With EAM (force field), we obtain for W2Mo2Ni (P1) (-1.5% biaxial strain in the (001) plane) an E(ε) − E(0) of 8.657 meV atom⁻¹ and a ⟨σ_∥⟩ (tension positive) of -6.051 GPa.

With HSE03+SOC, we obtain for Chevrel-phase Mo6AgSe8 a computed band gap E_g of 0.00 eV. In the lab, Mo6AgSe8 (R-3) shows a band gap of 0 eV (Chevrel phase, a metal, no gap).